{"formula": "SnSiO4", "sg": "C2221", "xc": "AM05", "directional harmonic mean hole mass ⟨1/m_h*⟩⁻¹ [mₑ]": 3.457}
{"formula": "GaAl3Sb2As2", "sg": "Amm2", "xc": "DFT-PBEsol", "directional harmonic mean hole mass ⟨1/m_h*⟩⁻¹ [mₑ]": 0.149, "Voigt–Reuss–Hill shear modulus [GPa]": 33.99, "polycrystalline Young's modulus (Hill) [GPa]": 86.00, "highest Gamma-point phonon wavenumber of the calculated cell [cm-1]": 350.3, "polycrystalline Poisson's ratio ν (Hill average)": 0.265, "Vickers hardness predicted by an empirical model [GPa]": 5.133}
{"formula": "TlCaBr3", "sg": "P21/m", "case": "2D sheet, number of layers: 2", "xc": "r2SCAN+rVV10", "directional harmonic mean hole mass ⟨1/m_h*⟩⁻¹ [mₑ]": 2.390}
{"formula": "Mg2SrH6", "sg": "P-31m", "xc": "LAK", "remark": "doubtful", "directional harmonic mean hole mass ⟨1/m_h*⟩⁻¹ [mₑ]": 0.997}
{"formula": "HgGaTeI", "sg": "P3m1", "case": "sheet, 1 layer", "xc": "rVV10", "directional harmonic mean hole mass ⟨1/m_h*⟩⁻¹ [mₑ]": 0.474}
{"formula": "double perovskite TaAlCa2O6", "xc": "DFT-PBEsol", "remark": "doubtful", "directional harmonic mean hole mass ⟨1/m_h*⟩⁻¹ [mₑ]": 3.969}
{"formula": "HfIn2SiO7", "sg": "Cm", "xc": "DFT (LDA)", "remark": "doubtful", "directional harmonic mean hole mass ⟨1/m_h*⟩⁻¹ [mₑ]": 2.610}
{"formula": "manganese fluorotitanate", "sg": "Fm-3m", "xc": "WC", "directional harmonic mean hole mass ⟨1/m_h*⟩⁻¹ [mₑ]": 1.581, "highest spin moment of any atom [Bohr magnetons]": 4.447}
{"formula": "TlSbO4", "sg": "Cmmm", "xc": "hybrid DFT (HSE06)", "remark": "doubtful", "directional harmonic mean hole mass ⟨1/m_h*⟩⁻¹ [mₑ]": 1.197}
{"formula": "HfZrTi6Pd8In4Sb4", "sg": "C2", "xc": "hybrid DFT (HSE06)", "directional harmonic mean hole mass ⟨1/m_h*⟩⁻¹ [mₑ]": 0.819, "ZrTi3Pd4In2Sb2–HfTi3Pd4In2Sb2 mixing energy (C2 endmembers as reference) [meV per atom]": 0.005}
{"formula": "VTe2H", "sg": "R3m", "case": "2D sheet, number of layers: 3", "xc": "r2SCAN+D3(BJ)", "directional harmonic mean hole mass ⟨1/m_h*⟩⁻¹ [mₑ]": 0.353}
{"formula": "β-tritin tetranitride", "xc": "hybrid DFT (HSE06)", "remark": "doubtful", "directional harmonic mean hole mass ⟨1/m_h*⟩⁻¹ [mₑ]": 2.695}